DFT results

Q: What does r²SCAN give for Na2Au8Zn9 (space group R-3m)?
A: The magnetic moment is 0.00 μB per atom.

Q: What does r²SCAN give for CsTlF4 (space group I41/a)?
A: The magnetic moment is 0.00 μB per atom.

Task: estimate the HSE result for Be5(SO4)3Cl4 (space group P-4).
Answer: formation energy -1.77 eV per atom

Q: What does r2SCAN+rVV10 give for CaHfO2(OH)2 (space group Fdd2)?
A: The volume is 10.4 Å³ per atom.

Q: What does r2SCAN+U+rVV10 give for Tl3CrBrCl4 (space group C2)?
A: The largest atomic moment is 3.42 μB, the magnetisation is 0.00 T and the lead of parallel spins over the best other order is -1 meV per magnetic atom.

Q: What does r2SCAN+rVV10 give for Rb2NaAu3Bi2 (space group P21/m)?
A: The calculated band gap is 0.75 eV.

Task: estimate the HSEsol result for ZrIBr2 (space group Amm2).
Answer: calculated band gap 0.99 eV

Q: What does HSE give for Sr2Zn2HfN4 (space group R-3m)?
A: The calculated band gap is 1.67 eV.